Simulation summary

Calculations on calcite-type indium orthoborate with DFT-PBE (remark: without LO-TO splitting) yield a highest zone-center phonon of 1195 cm⁻¹.
With DFT (LDA), we obtain for HgZnTe2 in P-4m2 (remark: without LO-TO splitting) a highest zone-center phonon of 183 cm⁻¹.